First-principles data

formula & symmetry & case & functional & remark & result \\
\hline
β-Ga$_2$O$_3$ & C2/m & substitutional Os on the Ga site ($\mathrm{Os_{Ga}}$), charge +1, spin 1, on the Ga site with 6 O at a mean 2.00 Å, about Cs symmetry, nucleus: Ga with 4 O at 1.82 to 1.90 Å, 3.36 Å from the atom with the most spin & r2SCAN on HSE06 geometries & the isotropic part lacks core polarization; in a test radical the isotropic part was over 25% off the all-electron value & isotropic ⁶⁹Ga hyperfine coupling a 28.1 MHz; axial ⁶⁹Ga hyperfine coupling b (A∥ = a + 2b) 1.88 MHz \\
cubic Al$_2$Pt & Fm$\bar{3}$m & fluorite structure, (001)[110] shear, other stress components relaxed & r²SCAN & - & distance between the Al-Al neighbours that the load stretches most (at 0% shear strain) 2.949 Å; distance between the Al-Al neighbours that the load stretches most (at 1.4% shear strain) 2.967 Å; distance between the Al-Al neighbours that the load stretches most (at 3.5% shear strain) 2.995 Å; distance between the Al-Al neighbours that the load stretches most (at 7% shear strain) 3.044 Å \\
ordered Hf$_{0.5}$Zr$_{0.5}$O$_2$ & Pc & substitutional Al on the Zr site next to substitutional N on the O site ($\mathrm{Al_{Zr}}$–$\mathrm{N_{O}}$), polar orthorhombic phase, Hf and Zr in alternate (001) planes, charge +3, spin 1/2, on the O site with 1 Hf and 2 Zr at a mean 2.11 Å, about C1 symmetry, nucleus: O with 1 Al at 1.90 Å, 1 Zr at 2.16 Å and 2 Hf at 2.22 to 2.27 Å, 2.59 Å from the atom with the most spin & HSE06 & - & isotropic ¹⁷O hyperfine coupling a -0.66 MHz; axial ¹⁷O hyperfine coupling b (A∥ = a + 2b) -2.11 MHz; quadrupole coupling eQVzz/h of ¹⁷O -2.06 MHz; field-gradient asymmetry η 0.46; net spin on the atom (in its Voronoi cell) 0.011 electrons; net p spin on the atom (in its PAW sphere) 0.008 electrons \\
(001)-oriented m-ZrO$_2$ (P21/c) between two platinum (110) electrodes shorted to each other & - & 8 cation planes thick, clamped to the polar phase's lattice, twofold axis a along the polar phase's long axis, fcc Pt strained to fit the film, abrupt single-domain model, planes counted from an interface, mean of both sides & r2SCAN+rVV10 & not checked against measurements; the electrode is strained by up to 5.3%; an electrode reconstructed & density of states at the Fermi level in cation plane 1 0.035 per eV per cation; density of states at the Fermi level in cation plane 2 0.00165 per eV per cation; density of states at the Fermi level in cation plane 3 9.95e-05 per eV per cation; density of states at the Fermi level in cation plane 4 5.3e-06 per eV per cation \\
bare Pnma-NiSi(010) (shortest cell edge along b) & - & N atom (bonded to H, C and Si, and to Si of the surface) of intact adsorbed SiH2(NHtBu)2, surface coverage 0.44 nm⁻² & r2SCAN ΔSCF on r2SCAN+rVV10 geometries & not checked against measurements; the thin slab distorts; the surface is metastable, as it has a lower form & core-level N 1s binding-energy shift (relative to N bonded to H, C and Si in gaseous SiH2(NHtBu)2, after adding the adsorbate-free surface's work function) 0.58 eV; initial-state part of the N 1s shift (relative to N bonded to H, C and Si in gaseous SiH2(NHtBu)2, after adding the adsorbate-free surface's work function) 3.23 eV; final-state (screening) part of the N 1s shift (relative to N bonded to H, C and Si in gaseous SiH2(NHtBu)2, after adding the adsorbate-free surface's work function) -2.65 eV \\
the aqueous cleavage of the Si-C bond of Si(OH)F2-CH3 (a cluster model of a low-k organosilicate) by H3PO4 & - & 3 further explicit waters, etchant at 1 mol/L, associative path & LC-ωPBE-D3(BJ)/SMD//B3LYP-D4 & this method missed its lab check; the change with temperature is unreliable & log10 of the Eyring rate per bond in s⁻¹ (80 °C, 1 mol/L of etchant) -13.3; log10 of the Eyring rate per bond in s⁻¹ (160 °C, 1 mol/L of etchant) -10.5 \\
cubic TaC & Fm$\bar{3}$m & substitutional Ir on the Ta site ($\mathrm{Ir_{Ta}}$), element-rich limits at μ$_i$ = μ$_i$(pure element) or where a vacancy formation energy reaches zero, other compounds neglected & r²SCAN & not checked against measurements & solution energy (Ta-rich, Ir from bulk Ir) 3.49 eV; solution energy (C-rich, Ir from bulk Ir) 2.86 eV \\
initially bare 4H-SiC(11$\bar{2}$0) slab + 7.5 F nm⁻² & - & 1.07 nm^2 surface supercell & r2SCAN+rVV10 & from a provisional projection & mean ICOHP of the intact back bonds to C before the modification (surface Si bonded to 1 F of the added atoms) -8.54 eV; mean ICOHP of the intact back bonds to C after the modification (surface Si bonded to 1 F of the added atoms) -7.68 eV \\
an As vacancy near the interface of pseudomorphic Al0.25Ga0.75As on GaAs(001) & - & 6.4 Å into the GaAs from interface 1, at a site bonded to 4 Ga & HSE06 & one site in one model; the defect moves or rebonds away from this site; not converged with the cell's size; this method missed its lab check & effective correlation energy U (charge -1) 0.59 eV; effective correlation energy U (charge -2) -0.47 eV \\
the reaction Rh(CH2CHCH2)(CO)2* → Rh(CH2CHCH)(CO)2* + H* on Al/Rh-terminated RhAl(110) precovered with 2.0 CH3CH(CH2)CH3 per nm² & - & 1.01 nm² cell & rev-vdW-DF2 & this method missed its lab check on clean surfaces' barriers; the layer rearranges into a higher form than its reference, and a lower one may exist; the barrier may be too high, as the path starts above the reactants' lowest state & activation barrier from the adsorbed reactant 0.96 eV \\
clean α-quartz SiO$_2$(0001) with its dangling bonds closed by Si-O-Si linkages & - & reaction SiH(NMe2)3 → SiH(NMe2)2* + NMe2* (dissociative adsorption), slab area 1.44 nm² per cell & r2SCAN+rVV10 & another bond may react more easily; may be largely strain; one edge is a state of the slab's back & calculated gap of the thin slab with its surface states (with the products adsorbed) 3.46 eV \\
hydroxylated monoclinic HfO2(-111), with 2.3 terminal OH and 2.3 bridging OH per nm² & - & band of the C-C stretch of CH bonded to two C and Hf (the lower in wavenumber of 2 such; 2 modes per cell) at the reacting site after the step O-H* + HfCp2Cl2 → O-Hf(C5H5)2Cl* + HCl, 1.3 nm² cell & PBEsol & such values missed their lab check in r2SCAN+rVV10; the product may have lower forms & harmonic wavenumber (intensity-weighted mean) 1137 cm-1 \\
OH-terminated α-Al$_2$O$_3$(0001) with 15.3 bridging OH nm⁻² & - & band of the antisymmetric Al-O stretch of OH bonded to two Al (mixed with the bend of OH bonded to two Al; one mode per cell) at the reacting site before the step O-H* + (O)2HfCl2* → (O)3HfCl* + HCl (earlier: HfCl4 binds at O-H and loses Cl as HCl, then the grafted group loses Cl as HCl to another O-H), supercell cross-section 1.4 nm² & rev-vdW-DF2 & such values missed their lab check in r2SCAN+rVV10; less sure, as it couples to atoms that were held & harmonic wavenumber 606 cm-1 \\
P42/nmc tetragonal Hf$_{0.5}$Zr$_{0.5}$O$_2$, Mg on 6.25% of cation sites, compensating O vacancies on 3.12% of O sites & - & epitaxial constraint: polar phase (001), biaxial strain -2%, orientation of lowest energy for this phase, 1 SQS, Hf$_{15}$Zr$_{15}$Mg$_2$O$_{62}$ & r2SCAN+rVV10 & - & mean in-plane stress (positive if tensile) -3.9 GPa \\
gaseous BMe2(SiCl3) & - & name: dimethyl(trichlorosilyl)borane & G0W0@ωB97X-D3(BJ)//ωB97X-D3(BJ) & not checked against measurements & binding energy of occupied level 13 (counted from the highest, with levels of like energy grouped) 22.6 eV; binding energy of occupied level 14 (counted from the highest, with levels of like energy grouped) 23.5 eV; binding energy of occupied level 15 (counted from the highest, with levels of like energy grouped) 25.2 eV; binding energy of occupied level 16 (counted from the highest, with levels of like energy grouped) 26.2 eV \\
the aqueous equilibrium [TiO(H2O)5]²⁺ + C2H5NO2 ⇌ [Ti(C2H4NO2)(OH)(H2O)3]²⁺ + 2 H2O & - & ligand, in any protonation state: acetohydroxamate & LC-ωPBE-D3(BJ)/SMD//B3LYP-D4 with no outer waters & not checked against measurements, and ωB97M-V/SMD's mean absolute error on binding constants is 9.3 log units & log10 of the equilibrium constant at 25 °C 3.3 \\